transition-state theory on optB88-vdW//r2SCAN+rVV10 gives the reaction Ru(dmpd)* + H2 → RuH(dmpd)* + H* (with that H on an atom that held the fragment) on amorphous SiO2 with 4.1 OH per nm², carrying the product of O-H* + Ru(dmpd)2 → O-Ru(dmpd)* + Hdmpd (1.45 nm² supercell, gas pressure 10 Pa) (remark: not checked against measurements; one patch of a glass that a learned potential made; the precursor's own reaction is doubtful; the slab has a lower form) a log10 k_fwd (k_fwd in s⁻¹, adsorbed reactant) at 250 °C of 4.3.

transition-state theory on rev-vdW-DF2//r2SCAN+rVV10 gives the reaction Mo(CO)6 → Mo(CO)5* + CO at a full inhibitor layer of butyltrihydroxysilane (bound by Si(nBu)(OH)3 + NH2* → SiC4H11O3* + NH3; 3.4 per nm²) on non-crystalline Si3N4 with 4.3 surface NH2 and 4.3 surface NH per square nanometer (1.16 nm² supercell, gas pressure 10 Pa) (remark: not checked against measurements; from a constrained structure, not a true saddle; its edge-sharing tetrahedra may be unusually reactive; one patch of a glass that a learned potential made; the slab has a lower form; with estimated vibrations) a log10 k_fwd (k_fwd in s⁻¹, adsorbed reactant) at 250 °C of -30.9.